First-principles data

At the r²SCAN+rVV10 level, BrF2RbSn (P21/m) shows an electron effective mass along the a axis of 0.62 mₑ, a m_e* along b of 1.5 mₑ and an out-of-plane (⊥ ab) electron effective mass m* of 41 mₑ.
According to DFT-r2SCAN, As2BaCuO7 (P21/c) has an electron m* at 18° relative to the a–b plane normal of 40 mₑ.
According to r²SCAN+rVV10, Rb2CdTiS4 (rubidium cadmium titanium sulfide) (Pmmn) has a m_e* along b of 0.68 mₑ, an electron effective mass along the a axis of 1.2 mₑ and an effective mass of electrons along the crystallographic c axis of 13 mₑ.
According to DFT-r2SCAN, K2ThGe2O6 (C2/m) has an electron m* at 5° relative to the a–b plane normal of 3.5 mₑ and an effective mass of electrons in the plane perpendicular to that direction of 0.97 mₑ.
According to DFT-r2SCAN, LuAgS2 (lutetium silver sulfide) (I41/amd) has a m_n* parallel to the (001) plane of 0.32 mₑ and an effective mass of electrons along the crystallographic c axis of 0.27 mₑ.
At the r²SCAN+rVV10 level, Cs2Ce2HfSe6 (cesium cerium hafnium selenide) (C2/m) shows a m_e* along b of 0.72 mₑ, a m_e* (10° from [101]) of 1.1 mₑ and a m_e* along [10−1] of 2.6 mₑ.
At the r²SCAN+U+rVV10 level, bismuth manganese oxynitrate (P312) shows a m_n* parallel to the (001) plane of 4.7 mₑ.
At the r²SCAN+rVV10 level, Pb3Se2At2 (C2/m) shows a m_e* along b of 0.19 mₑ, a m_e* (3° from [101]) of 0.28 mₑ and an electron effective mass in a direction tilted 20 degrees from the c axis of 0.37 mₑ.